First-principles data

NaAg2YF6 (space group C2/m, #12); DFT-r2SCAN; m_e* 0.58 m0
Sr2Ni(SeO3)3 (space group P-1, #2); r²SCAN+U; m_e* 6.40 m0